DFT results

Compound	Space group	System	Theory	Remark	Static k value
Rb2LiRhBr6	P-3m1	-	DFT-r2SCAN	-	7.7
SrZnC2O6	R-3	+1.5% isotropic strain within the (10-10) plane	DFT-r2SCAN	-	11.3
BaInSb	Cmc21	-	DFT-PBEsol	doubtful	19.5
Ca2ZnO3	P-3m1	-	DFT-PBEsol	-	22.6
Sn2GeSiO8	C2/m	-	DFT-r2SCAN	-	12.6
Ca2SnSe2S	Imm2	+0.75% isotropic strain within the (001) plane	DFT-PBEsol	doubtful	43.5
PbZn3TeSSe2	Cm	-	DFT-PBEsol	-	14.9
InTaF6	Fm-3m	-	DFT-r2SCAN	-	9.0
Li2CdBr4	P-42m	-	r2SCAN+D3(BJ)-ATM	-	5.3
ScInS3	R3c	-	DFT-r2SCAN	-	20.6
CdSnSeO6	P312	-	DFT-PBEsol	doubtful	12.5
Mg2Si2PSbAs2	C2	-	DFT-r2SCAN	doubtful	11.4
FrBrCl	C2/m	at 1 GPa	DFT-PBEsol	-	8.2
LiSc2NbO6	R3	-	DFT-PBEsol	-	21.0
Mg2Cd2Zn2Se5S	C2	-	DFT-PBEsol	doubtful	9.4
LaHfNbO6	P-31c	+1% isotropic strain within the (0001) plane	r2SCAN+D3(BJ)-ATM	-	30.1
lithium niobite	R3m	-	DFT-r2SCAN	-	14.8
SrAs2O6	C2/m	-	r2SCAN+D3(BJ)-ATM	-	21.7
NbSbP2O10	P4mm	+1.6% isotropic strain within the (001) plane	r2SCAN+D3(BJ)-ATM	-	12.3
La6MoO12	R-3	-	DFT-PBEsol	-	29.5
Li2Al2Se3Te	C2	-	DFT-PBEsol	-	7.9
Ba2SrSO6	Fm-3m	-	DFT-r2SCAN	-	15.4
BaYCuSe3	Cmcm	under biaxial strain of -3% in the (001) plane, other dimensions fixed	DFT-PBEsol	doubtful	15.1
Ba2CuAgO8	P1	-	DFT-PBEsol	doubtful: it relaxed to a cell whose proportions differ from the given one's by over 8%	12.6